Calculated properties

MACE-MPA-0 (machine-learned potential) predicts that TaSiC2 [P63mc] has an elastic constant C44 of 39.09 GPa.

PET-OMat-S (machine-learned potential) predicts that Zn5S4Te [I-4m2] has an elastic constant C44 of 38.14 GPa.

SevenNet-l3i5 (machine-learned potential) gives ScAlO3 [R32] an elastic constant C44 of 90.80 GPa, a Poisson's ratio (Hill) of 0.290, a longitudinal acoustic velocity (polycrystalline average) of 9.167 km/s, a vt (polycrystal) of 4.989 km/s and a Debye temperature (elastic) of 760.6 K. Experimentally, ScAlO3 (perovskite, Pnma) has a longitudinal speed of sound of 10.08 km/s (isotropic aggregate value) and a transverse speed of sound of 5.72 km/s (isotropic aggregate).

SevenNet-l3i5 (machine-learned potential) predicts that Ba2FeTaO6 [P4/mmm] has an elastic constant C44 of 90.88 GPa and a Poisson's ratio (Hill) of 0.247.

MACE-MPA-0 (machine-learned potential) predicts that Ga4AlP5 [R3m] has an elastic constant C44 of 36.95 GPa.

GFN1-xTB (tight binding) predicts that InGa3Al2P6 [P3m1] has an elastic constant C44 of 28.71 GPa, a Poisson's ratio (Hill) of 0.283 and an estimated Vickers hardness (empirical correlation) of 5.430 GPa.

MACE-MPA-0 (machine-learned potential) gives Ga5PAs4 [R3m] an elastic constant C44 of 32.21 GPa, a Poisson's ratio (Hill) of 0.275, an estimated Vickers hardness (empirical correlation) of 5.504 GPa, a longitudinal acoustic velocity (polycrystalline average) of 4.900 km/s, a vt (polycrystal) of 2.729 km/s and a Debye temperature (elastic) of 317.9 K.

SevenNet-l3i5 (machine-learned potential) gives MgZnO2 [R3m] an elastic constant C44 of 36.12 GPa, a Poisson's ratio (Hill) of 0.344, a longitudinal acoustic velocity (polycrystalline average) of 6.594 km/s, a vt (polycrystal) of 3.218 km/s and a Debye temperature (elastic) of 465.9 K.

PET-MAD-S 1.6 (machine-learned potential) gives Ca2Si3B [R32] an elastic constant C44 of 36.05 GPa and a highest Γ-point phonon frequency of the simulation cell of 627.1 cm-1.

MACE-MPA-0 (machine-learned potential) predicts that FeNiZnSn [P4mm] (remark: doubtful: it relaxed to a cell whose proportions differ from the given one's by over 8%) has an elastic constant C44 of 58.56 GPa and a Poisson's ratio (Hill) of 0.360.

Stillinger-Weber (force field) gives Cd5S3SeTe [R3m] an elastic constant C44 of 30.35 GPa.

SevenNet-l3i5 (machine-learned potential) gives ScTaRuFe [P4mm] an elastic constant C44 of 44.66 GPa, a Poisson's ratio (Hill) of 0.352, a longitudinal acoustic velocity (polycrystalline average) of 4.380 km/s, a vt (polycrystal) of 2.094 km/s and a Debye temperature (elastic) of 281.2 K.

PET-MAD-S 1.6+D3(BJ) (machine-learned potential) predicts that ZnCd3Cl6Br2 [P3m1] has an elastic constant C44 of 6.59 GPa and a highest Γ-point phonon frequency of the simulation cell of 246.2 cm-1.

DFT-PBE predicts that CsRbBr2 [P4/mmm] has an elastic constant C44 of 3.90 GPa, a Poisson's ratio (Hill) of 0.287, a longitudinal acoustic velocity (polycrystalline average) of 2.335 km/s, a vt (polycrystal) of 1.277 km/s and a Debye temperature (elastic) of 124.4 K.

PET-OMAD-S (machine-learned potential) gives HfTi2N3 [I4/mmm] an elastic constant C44 of 113.4 GPa, a Poisson's ratio (Hill) of 0.244, a longitudinal acoustic velocity (polycrystalline average) of 7.242 km/s, a vt (polycrystal) of 4.216 km/s and a Debye temperature (elastic) of 643.9 K.

EAM (force field) gives CoPtNi [P3m1] an elastic constant C44 of 53.77 GPa.

GFN1-xTB (tight binding) gives GaAl4As4P [I-4] an elastic constant C44 of 40.96 GPa, a highest Γ-point phonon frequency of the simulation cell of 399.4 cm-1, a mixing enthalpy with respect to I-4 GaAl4As5 and I-4 GaAl4P5 of -15.85 meV atom⁻¹, a Poisson's ratio (Hill) of 0.297, an estimated Vickers hardness (empirical correlation) of 4.652 GPa and a longitudinal acoustic velocity (polycrystalline average) of 5.271 km/s.

SevenNet-l3i5 (machine-learned potential) predicts that SrHfNi2Bi2 [R3m] has an elastic constant C44 of 30.08 GPa.

SevenNet-0+D3(BJ) (machine-learned potential) gives ScIn3O6 [R3] an elastic constant C44 of 57.75 GPa.

PET-OMAD-S (machine-learned potential) gives BaSrSi4 [I-4m2] an elastic constant C44 of 31.93 GPa.

PET-OMat-S (machine-learned potential) predicts that TiNiSi2 [P4/mmm] has an elastic constant C44 of 60.49 GPa.

PET-OMAD-S+D3(BJ) (machine-learned potential) predicts that Hf2Sn3S7Se3 [P3m1] has an elastic constant C44 of 16.66 GPa.

PET-OMAD-S (machine-learned potential) predicts that Si3Ge2Sn [P3m1] has an elastic constant C44 of 31.01 GPa, a Poisson's ratio (Hill) of 0.274, an estimated Vickers hardness (empirical correlation) of 5.463 GPa, a longitudinal acoustic velocity (polycrystalline average) of 5.276 km/s, a vt (polycrystal) of 2.945 km/s and a Debye temperature (elastic) of 342.7 K.

MACE-MPA-0+D3(BJ) (machine-learned potential) gives In2Ga6TeSe7 [P3m1] an elastic constant C44 of 11.68 GPa.

MACE-MPA-0 (machine-learned potential) gives In5Ga3N8 [P-4] an elastic constant C44 of 85.05 GPa, a Poisson's ratio (Hill) of 0.300, an estimated Vickers hardness (empirical correlation) of 8.886 GPa, a longitudinal acoustic velocity (polycrystalline average) of 5.633 km/s, a vt (polycrystal) of 3.010 km/s and a Debye temperature (elastic) of 412.3 K.

PET-OMat-S (machine-learned potential) predicts that GaAlAsSb [P3m1] has an elastic constant C44 of 26.34 GPa, a Poisson's ratio (Hill) of 0.253, an estimated Vickers hardness (empirical correlation) of 4.813 GPa, a longitudinal acoustic velocity (polycrystalline average) of 4.600 km/s, a vt (polycrystal) of 2.643 km/s and a Debye temperature (elastic) of 292.4 K.

PET-OMat-S (machine-learned potential) predicts that FeCo2Ni [P4/mmm] has an elastic constant C44 of 132.1 GPa.

PET-OMAD-S (machine-learned potential) predicts that InPbTe2 [R-3m] has an elastic constant C44 of 30.57 GPa, a Poisson's ratio (Hill) of 0.320, a longitudinal acoustic velocity (polycrystalline average) of 2.957 km/s, a vt (polycrystal) of 1.521 km/s and a Debye temperature (elastic) of 161.5 K.

SevenNet-0 (machine-learned potential) gives YFePt4 [P-6m2] an elastic constant C44 of 34.46 GPa, a highest Γ-point phonon frequency of the simulation cell of 217.7 cm-1, a Poisson's ratio (Hill) of 0.373, a longitudinal acoustic velocity (polycrystalline average) of 3.939 km/s, a vt (polycrystal) of 1.773 km/s and a Debye temperature (elastic) of 227.9 K.

EAM (force field) predicts that Ti2TaCo9 [P4/mmm] has an elastic constant C44 of 95.88 GPa and a Poisson's ratio (Hill) of 0.336.

DFT-PBEsol gives In2GaAsSb2 [P3m1] an elastic constant C44 of 21.64 GPa, a Poisson's ratio (Hill) of 0.295, an estimated Vickers hardness (empirical correlation) of 3.505 GPa, a longitudinal acoustic velocity (polycrystalline average) of 3.772 km/s, a vt (polycrystal) of 2.035 km/s and a Debye temperature (elastic) of 216.4 K.

MACE-MPA-0 (machine-learned potential) predicts that V2NbB2C [P-3m1] has an elastic constant C44 of 204.2 GPa, a highest Γ-point phonon frequency of the simulation cell of 643.4 cm-1 and a mixing enthalpy with respect to P-3m1 V2NbC3 and P-3m1 V2NbB3 of 2.837 meV atom⁻¹.